Q: What does MACE-MPA-0 (machine-learned potential) give for K2LiBi (Cmcm, #63)?
A: The formation enthalpy is -0.40 eV per atom.

Task: estimate the HSE result for Pd3Au (I4/mmm) (at 8 GPa).
Answer: atomic volume 14.9 Å³ per atom

Task: estimate the r²SCAN+D3(BJ)-ATM+SOC result for Hf3Nb5Ru4 (I4/mmm) (-1% uniaxial strain along [001]).
Answer: near-Fermi-level density of states (DOS, window half-width ≈ 0.4 eV) 0.712 states/eV per atom, energy difference ΔE with respect to the unstrained lattice 0.770 meV atom⁻¹ and axial stress under uniaxial loading (tensile positive) -1.378 GPa

Task: estimate the r²SCAN+SOC result for EuTi2Ir2 (I4/mmm, #139) (on the lattice of CaTi2Ir2).
Answer: near-Fermi-level density of states (DOS, window half-width ≈ 0.2 eV) 1.131 states/eV per atom, highest spin magnetic moment among all atomic sites 6.420 Bohr magnetons and maximum on-site orbital magnetic moment (absolute value) 0.445 Bohr magnetons

Task: estimate the rVV10 result for SiGe3Cl8 (Pm, #6).
Answer: reciprocal of the direction-averaged inverse hole effective mass 0.423 m₀, VRH shear modulus G 7.33 GPa, Hill-averaged Young's modulus 18.29 GPa, max. Γ phonon freq. (computed cell) 560.9 cm⁻¹, mixing energy relative to SiCl2 and GeCl2 in the Pnma structure 3.400 meV atom⁻¹ and Poisson's ratio from the Hill-averaged bulk and shear moduli 0.248

Task: estimate the GGA-PBEsol result for MnCdSe2 (R-3m, #166) (on the lattice of MnHgSe2).
Answer: near-Fermi-level density of states (DOS, window half-width ≈ 0.2 eV) 0.501 states/eV per atom, mean Fermi velocity ⟨v_F⟩ 3.871 10⁵ m/s, near-E_F spin polarization -29.57 % and highest spin magnetic moment among all atomic sites 2.654 Bohr magnetons

Q: What does CAM-B3LYP give for GeH (R-3m, #166)?
A: The calculated band gap E_g is 4.17 eV.

Task: estimate the PBEsol+DMFT result for MgRuO4F (C2/m, #12).
Answer: long-time d-shell moment in the paramagnet (maximum over sites) 0.486 Bohr magnetons and maximum instantaneous local moment of a d shell 1.704 Bohr magnetons